Calculated properties

RhMoW (space group I4mm, #107) was studied in r2SCAN meta-GGA, where its W 5d PDOS at EF (states/eV/W atom) equals 0.33, its Mo 4d PDOS at EF (states/eV/Mo atom) equals 0.39 and its Rh 4d PDOS at EF (states/eV/Rh atom) equals 0.26.
Within r2SCAN meta-GGA, Sn3NiLa3Ge2 (space group P-62m, #189) is found to have an average QTAIM atomic volume of La of 23.4 Å³, an average QTAIM atomic volume of Ni of 16.6 Å³, an average QTAIM atomic volume of Sn of 27.1 Å³ and an average QTAIM atomic volume of Ge of 27.5 Å³.
Within r2SCAN meta-GGA, Zn6IrRu (space group Pmm2, #25) is found to have a ⟨q_Bader⟩(Ru) of -0.64 e, a ⟨q_Bader⟩(Ir) of -1.07 e and a ⟨q_Bader⟩(Zn) of 0.29 e.
RhNi3Zr2Si4 (space group P-4m2, #115) was studied in r2SCAN meta-GGA (remark: metallic, and in good metals electrons carry most of the heat), where its K/G equals 2.24, its P-wave velocity VP equals 6.66 km s⁻¹, its transverse speed of sound equals 3.52 km s⁻¹, its average speed of sound equals 3.94 km s⁻¹, its characteristic Debye temperature Θ equals 487 K and its minimal lattice thermal conductivity (k_min) equals 1.3 W/(m·K).